Calculated properties

wurtzite AlAs [P6_3mc], +0.75% uniaxial deformation along [1-100] / PBE / strain energy: 0.422 meV atom⁻¹ / σ_uniaxial (tensile > 0): 0.775 GPa
VFeTiO5 [Cm] / PET-OMat-S (machine-learned potential) (remark: without LO-TO splitting) / ω_max(Γ): 725 cm⁻¹
orthorhombic AuHgSn8 [C222] / PBE / cell volume per atom: 27.3 Å³ per atom
hexagonal WMoSe2Te2 [P-6m2], (0001)-plane biaxial strain: +0.75% / LDA / reciprocal of the direction-averaged inverse hole effective mass: 0.512 m_0